trigonal Cu2MnP2 (space group P-3m1) by r2SCAN → density 5.64 g/cm³, energy above competing phases 67 meV/atom, cohesive energy 3.79 eV/atom, states at Fermi level 0.33 per eV per atom
BaBi4Ti4O15 (space group P1) by r2SCAN → volume 13 Å³/atom
monoclinic AgGePH3I2Br (space group Cc) by HSE06 → theoretical least direct gap 2.65 eV, density 3.55 g/cm³
orthorhombic InCaN (space group Pmma), (0 0 1) facet by r2SCAN → surface energy 0.4 J/m2
tetragonal Zr2CO (space group I41/amd) by r2SCAN → formation energy -1.9 eV/atom
tetragonal SnMgLi2Se4 (space group I-4) by r²SCAN+rVV10 → bulk modulus 35 GPa
InGa3O6 (space group P-1) by r2SCAN → bulk modulus 163 GPa
HgAl2SiSe4S2 (space group P-4), (001) surface by HSE06, as a correction to r²SCAN+rVV10 → ionisation energy by HSE06 at the most stable face 6.71 eV, electron affinity by HSE06 4.49 eV
hexagonal Ni5Ca (space group P6/mmm), elements: metals by r2SCAN (remark: another defect is cheaper) → energy of the cheapest swap of two unlike atoms 3.56 eV
W5ReSi12 (space group Cmmm) by r2SCAN → shear modulus 193 GPa, Young's modulus 455 GPa
rhombohedral NaSiO4H3 (space group R-3) by r²SCAN+rVV10 (remark: without LO-TO splitting) → highest zone-center phonon frequency 2964 cm-1
monoclinic Ga4Ni5Co2Sb4 (space group C2/m) by r²SCAN+rVV10 → theoretical band gap 0.0 eV
trigonal Ba23HgSb8B8O24 (space group P3m1), (0001) facet by r2SCAN (remark: may be polar) → surface energy 0.6 J/m2
tetragonal HgIrHf2 (space group P4/nmm) by r2SCAN (remark: the magnetic order is undecided) → net magnetic moment 0.0 μB/atom
Ba2ZnS3 (space group Pnma) by r2SCAN → density 4.49 g/cm³, energy above competing phases -15 meV/atom, cohesive energy 4.35 eV/atom; vs experiment: density = 4.52 g/cm³ (orthorhombic, calculated from lattice parameters)
orthorhombic TlAu6Cu18Te (space group Amm2) by r2SCAN → net magnetic moment 0.0 μB/atom
orthorhombic Cu3Sb2Te3 (space group Pmmn) by r2SCAN → density 6.18 g/cm³, energy above competing phases 0 meV/atom, cohesive energy 3.03 eV/atom, states at Fermi level 0.28 per eV per atom
cubic Mg4B6O13 (space group I-43m), N substituting for O by r²SCAN, against HSE06's band edges → defect's donor level, below the conduction-band bottom 5.73 eV, defect's acceptor level, above the valence-band top 3.65 eV, depth of N's deepest level 3.09 eV
monoclinic Fe2TbCaSi4 (space group Pm) by PBEsol (remark: 4f moments left out) → net magnetic moment 0.0 μB/atom
orthorhombic Cd3TeS2 (space group Fdd2) by r²SCAN+rVV10 → shear modulus 15 GPa, Young's modulus 42 GPa
tetragonal NbAcO4 (space group I41/a), (1 1 4) facet by r²SCAN+rVV10 → surface energy 1.1 J/m2
rhombohedral Hg2BF7 (space group R-3m) by HSE06+D3 → theoretical band gap 3.1 eV
monoclinic La6AsS5 (space group C2/m) by r2SCAN → shear modulus 43 GPa, Young's modulus 110 GPa
rhombohedral IrLa31O48 (space group R-3), (02-21) facet by r2SCAN → surface energy 0.8 J/m2